Simulation summary

crystal  space group  functional  volume [Å³/atom]
monoclinic Zn2Fe3MoO8  Cm  HSE06  11
tetragonal TlCl2  I4_1/a  HSEsol  31